PET-OMat-S (machine-learned potential) gives NiPdSn$_{8}$ (C222, no. 21) a bulk modulus B$_{0}$ of 49 GPa. DFT (r2SCAN) predicts that CaVMnP$_{2}$ (I$\bar{4}$m2, no. 119) (remark: doubtful) has a bulk modulus B$_{0}$ of 59 GPa.